First-principles data

* BiCu(CO₃)₂ (P3₁21, #152): r2SCAN+rVV10 density 5.74 g/cm³, energy above competing phases 28 meV/atom, cohesive energy 5.21 eV/atom
* CoBrCl (I2₁2₁2₁, #24): r2SCAN+U density 3.36 g/cm³, energy above competing phases 36 meV/atom
* BiICl2 (Cmcm): r2SCAN+rVV10 density 5.78 g/cm³, energy above competing phases 28 meV/atom, cohesive energy 2.62 eV/atom
* MgCr₆Sn (I4/mmm, #139): DFT-r2SCAN density 6.05 g/cm³, cohesive energy 3.20 eV/atom, states at Fermi level 0.307 per eV per atom